r²SCAN gives a (0001)-oriented rhombohedral SnCdO3 surface (outermost layer Cd, subsurface 3 O, from the bulk band edges) an electron affinity (EA) of 4.6 eV.

r²SCAN predicts that a (110)-oriented tetragonal WCaBa2O6 surface (I4/m, no. 87) (outermost layer O, subsurface CaWO2, from the bulk band edges) has an electron affinity (EA) of 2.5 eV.

HSE06 gives a (10-1)-oriented triclinic Bi2S6O21 surface (P-1, no. 2) (outermost layer O, subsurface O (out of S2O2), O, O, S2O (out of S2O2) and 2 O, from the bulk band edges) an electron affinity (EA) of 3.7 eV.

r2SCAN+U gives a (10-11)-oriented rhombohedral CoZnF6 surface (R-3, no. 148) (outermost layer half a layer of Zn, subsurface F, from the bulk band edges) an electron affinity (EA) of 8.3 eV.

r2SCAN+rVV10 predicts that a (100)-oriented tetragonal In2BiTe4 surface (P4/nnc, no. 126) (outermost layer Te, subsurface Te and BiIn2, from the bulk band edges) has an electron affinity (EA) of 4.5 eV.

HSE06 predicts that a (112)-oriented tetragonal CuSrPS4 surface (I-4, no. 82) (outermost layer S, subsurface SrCuP, from the bulk band edges) has an electron affinity (EA) of 3.1 eV.

r²SCAN predicts that a (100)-oriented monoclinic Be2Ge2AsP3 surface (C2, no. 5) (outermost layer half a layer of P, subsurface BeGe, from the bulk band edges) has an electron affinity (EA) of 4.6 eV.

HSE06 predicts that a (10-11)-oriented trigonal SbI3 surface (outermost layer I, subsurface I and Sb, from the bulk band edges) has an electron affinity (EA) of 3.8 eV.

r²SCAN predicts that the (101) surface of Sr2MgRhO6 (I4/m) (ending in half a plane of Mg over O, from the bulk band edges) has an electron affinity (EA) of 4.2 eV.

HSE06 predicts that the (001) surface of MgZnSe2 (P-4m2) (ending in half a plane of Zn over Se, from the bulk band edges) has an electron affinity (EA) of 3.5 eV.

HSE06 predicts that a (101)-oriented orthorhombic Y3Gd5O12 surface (I212121, no. 24) (outermost layer YO3, subsurface 2 Gd, from the bulk band edges) has an electron affinity (EA) of 0.3 eV.

HSE06 predicts that a (001)-oriented orthorhombic Nb2BaO6 surface (Pmma, no. 51) (outermost layer half a layer of O, subsurface O, from the bulk band edges) has an electron affinity (EA) of 4.4 eV.